Calculated properties

| Crystal | System | Theory | Remark | Average bond length for the stretching mode [Å] |
|---|---|---|---|---|
| α-cristobalite SiO2(101) surface with 4.9 single silanol groups per nm² | band of the Si-O stretch of OH bonded to Si (mixed with the bend of OH bonded to Si; motion of the slab's own bonds; the lower in wavenumber of 2 such; one mode per cell) at the reacting site after the step Zr-O-H* + HfCl4 → Zr-O-HfCl3* + HCl (earlier: ZrCl4 binds at O-H and loses Cl as HCl, then H2O replaces the grafted group's Cl with OH, releasing HCl (three times)), supercell cross-section 1.6 nm² | rev-vdW-DF2 | the product may have lower forms | 1.640 |